crystal	space group	system	theory	remark	result
Co1 Rh1 Si2 Sr1	I-4m2, #119	(100) surface plane, 8.0 Å film	DFT (r2SCAN)	-	mean distance to the nearest neighbour 2.409 Å; distance between the film's outermost nuclei 6.540 Å; shortest distance between two atoms 2.179 Å
La2 Sb1	Pnma, #62	(110) surface plane, 8.1 Å film	DFT (r2SCAN)	-	mean distance to the nearest neighbour 3.236 Å; distance between the film's outermost nuclei 7.528 Å; shortest distance between two atoms 3.173 Å
Au5 La1 Y4	-	(110) slab, about 10 Å thick, with Ag for the outermost Au	DFT (PBEsol)	-	mean distance to the nearest neighbour 2.946 Å; height between the outermost atoms 7.800 Å; distance from a replaced site to the nearest atom of the rest of the film 2.939 Å
Ta2 Ti1 W4	C2/m, #12	(001) surface plane, 21.3 Å film	DFT (r2SCAN)	-	mean distance to the nearest neighbour 2.700 Å; distance between the film's outermost nuclei 19.97 Å; shortest distance between two atoms 2.531 Å
In2 La1 Rh1	Cmcm, #63	(001) surface plane, 7.9 Å film	DFT (r2SCAN)	-	mean distance to the nearest neighbour 2.705 Å; distance between the film's outermost nuclei 6.920 Å; shortest distance between two atoms 2.630 Å
Ag1 Se5 Sn4	I4/m, #87	(110) surface plane, 13.0 Å film	DFT (r2SCAN)	-	mean distance to the nearest neighbour 2.750 Å; distance between the film's outermost nuclei 11.38 Å; shortest distance between two atoms 2.669 Å
Eu1 Ni1 Si2	Cmcm, #63	(001) surface plane, 6.0 Å film	DFT (PBEsol)	not the ground state	mean distance to the nearest neighbour 2.482 Å; distance between the film's outermost nuclei 4.207 Å; shortest distance between two atoms 2.266 Å
Al3 Cu2 Pt1 Zr3	P-62m, #189	(10-10) surface plane, 17.0 Å film	DFT (r2SCAN)	-	mean distance to the nearest neighbour 2.582 Å; distance between the film's outermost nuclei 15.84 Å; shortest distance between two atoms 2.466 Å
Y4AgIn	P4/mmm	(110) surface, 5.0 Å film	DFT (r2SCAN)	-	mean distance to the nearest neighbour 3.091 Å; distance between the film's outermost nuclei 2.799 Å; shortest distance between two atoms 2.939 Å
Nb2 Pt1 S10 Sn2	Cm, #8	free-standing 2D crystal, 2 layers	r2SCAN+D3(BJ)	-	mean distance to the nearest neighbour 2.426 Å; height between the outermost atoms 8.922 Å; mean spacing of the layers 5.728 Å
In2SnMoO8	Cmmm	(010) surface, 10.4 Å film	DFT (r2SCAN)	-	mean distance to the nearest neighbour 1.971 Å; distance between the film's outermost nuclei 9.449 Å; shortest distance between two atoms 1.774 Å
SrMgAu5	I-4m2	(100) surface, 10.7 Å film	DFT (r2SCAN)	-	mean distance to the nearest neighbour 2.825 Å; distance between the film's outermost nuclei 9.773 Å; shortest distance between two atoms 2.677 Å